KNi₂Sb₂P₂ (space group Immm) was studied in LDA, where its density of states within about 0.2 eV of the Fermi level equals 0.425 states/eV per atom.

The (001) surface of Mg₂IrZn₂ (space group C2/c) (slab thickness = 13.2 Å) was studied in rMS-RPBEl, where its density of states within about 0.2 eV of the Fermi level equals 0.258 states/eV per atom.

The (110) surface of La5Au (space group P4/mmm) (7.9 Å film) was studied in PBEsol, where its density of states within about 0.2 eV of the Fermi level equals 1.236 states/eV per atom.

The (100) surface of UCuBi2 (space group P4/nmm) (9.0 Å film) was studied in HISS (remark: not the ground state), where its density of states within about 0.2 eV of the Fermi level equals 0.294 states/eV per atom, its spin polarisation near the Fermi level equals 10.19 % and its largest spin moment on one atom equals 2.698 μB.

Within r2SCAN, the (110) surface of Cu₃GeO₄ (space group Pmn2₁) (slab thickness = 8.3 Å) (remark: doubtful: the average over energy may be far from the value at the Fermi level itself, and can even change the other way) is found to have a density of states within about 0.2 eV of the Fermi level of 0.234 states/eV per atom.

Within PBEsol, the (001) surface of Ti₄GaS₈ (space group F4̄3m) (slab thickness = 9.8 Å) is found to have a density of states within about 0.2 eV of the Fermi level of 0.450 states/eV per atom.

A (112̄0)-oriented slab of Mg₂Pd₃Sb (approximately 9 Å thick, indexed in the ordered unit cell, with Cd on the outermost Mg sites) was studied in HSE06, where its density of states within about 0.2 eV of the Fermi level equals 0.266 states/eV per atom.

Within r2SCAN, Co₃Si (space group Pm3̄m) is found to have a density of states within about 0.2 eV of the Fermi level of 0.796 states/eV per atom, a mean Fermi velocity of 3.421 10⁵ m/s, a spin polarisation near the Fermi level of -44.31 % and a largest spin moment on one atom of 1.580 μB.

Ca₂Pd₂Bi (space group C2/c) was studied in PBEsol, where its density of states within about 0.2 eV of the Fermi level equals 0.459 states/eV per atom.

Within rev-vdW-DF2, a 2D slab of ordered Hf₀.₂₅Zr₀.₅Ti₀.₂₅Te₂ (space group P2/m) (1-layer slab) (remark: doubtful) is found to have a density of states within about 0.2 eV of the Fermi level of 0.269 states/eV per atom.

The (110) surface of PtGaGe (space group F4̄3m) (slab thickness = 10.5 Å) was studied in WC (remark: doubtful), where its density of states within about 0.2 eV of the Fermi level equals 0.401 states/eV per atom.

Within TM, the (0001) surface of CrAl3 (space group P63/mmc) (4.5 Å film) is found to have a density of states within about 0.2 eV of the Fermi level of 0.674 states/eV per atom, a spin polarisation near the Fermi level of -31.05 % and a largest spin moment on one atom of 3.040 μB.

IrSnS₄ (space group P2/m) was studied in optB88-vdW, where its density of states within about 0.2 eV of the Fermi level equals 0.463 states/eV per atom.

Within mTASK, a (110)-oriented slab of HfPd₂In (thickness: approx. 10 Å) is found to have a density of states within about 0.2 eV of the Fermi level of 0.429 states/eV per atom.

The (100) surface of V₇Si (space group I4/mmm) (slab thickness = 8.4 Å) was studied in r2SCAN, where its density of states within about 0.2 eV of the Fermi level equals 1.224 states/eV per atom.

Within HISS, the (110) surface of Y3RhPd2InSn2 (space group Amm2) (7.1 Å film) is found to have a density of states within about 0.2 eV of the Fermi level of 0.289 states/eV per atom.

The (100) surface of Mg5Sb (space group Cmmm) (6.6 Å film) was studied in r2SCAN, where its density of states within about 0.2 eV of the Fermi level equals 0.407 states/eV per atom.

The (010) surface of TiMo₃ (space group Cmmm) (slab thickness = 6.7 Å) was studied in r2SCAN, where its density of states within about 0.2 eV of the Fermi level equals 1.244 states/eV per atom.

Within HSEsol, a (001)-oriented slab of ZrNb₂Mo₂ (around 9 Å in thickness, indices relative to the ordered structure's axes) is found to have a density of states within about 0.2 eV of the Fermi level of 0.903 states/eV per atom.

The (100) surface of LaZnAs₂ (space group P4/nmm) (slab thickness = 8.1 Å) was studied in r2SCAN, where its density of states within about 0.2 eV of the Fermi level equals 0.180 states/eV per atom.

The (110) surface of MoCu (space group P4/mmm) (3.6 Å film) was studied in r2SCAN, where its density of states within about 0.2 eV of the Fermi level equals 0.601 states/eV per atom.

The (110) surface of Sc₂HfIn (space group P4/mmm) (slab thickness = 4.6 Å) was studied in r2SCAN, where its density of states within about 0.2 eV of the Fermi level equals 0.964 states/eV per atom.

Within HSE06, a (010)-oriented slab of Sc₅HfZn₆ (approximately 14 Å thick, {110} in cubic notation, with zirconium replacing the outermost scandium) is found to have a density of states within about 0.2 eV of the Fermi level of 0.675 states/eV per atom.

Within HSEsol, the (110) surface of Ir₄Zn₅ (space group I4/mmm) (slab thickness = 16.9 Å) is found to have a density of states within about 0.2 eV of the Fermi level of 0.488 states/eV per atom.